First-principles data

* AlN(0001) with 3/4 ML of F (1 ML = one per top-layer Al atom), surface Al atom (bonded to 3 N; 2.1 Å below the adsorbate-free surface's top heavy atom) beside intact adsorbed AlMe3, adsorption density 1.00 nm⁻²: r2SCAN ΔSCF on r2SCAN+rVV10 geometries (remark: its lab check passed, but had no case like this; the slab has an unscreened polarization field; the slab's own field lowers the top's lines by roughly 0.55 eV against the substrate's; a bond of the surface opens) ΔEB(Al 2p3/2) relative to the substrate line 0.75 eV, Al 2p3/2 CLS in the initial-state approximation, relative to the substrate peak 0.54 eV
* amorphous Al₂O₃ with 7.2 OH groups/nm², surface Al atom (bonded to 3 O, and to O of the adsorbate; 1.5 Å below the adsorbate-free surface's top heavy atom) beside intact adsorbed Ti(OiPr)4, adsorption density 0.45 nm⁻²: r2SCAN ΔSCF on r2SCAN+rVV10 geometries (remark: its lab check passed, but had no case like this; one small patch, and a learned potential made the glass; the surface is metastable, as it has a lower form; a bond of the surface opens) ΔEB(Al 2p3/2) relative to the substrate line 0.36 eV, Al 2p3/2 CLS in the initial-state approximation, relative to the substrate peak 0.23 eV, relaxation contribution to the Al 2p3/2 chemical shift with respect to the substrate peak 0.13 eV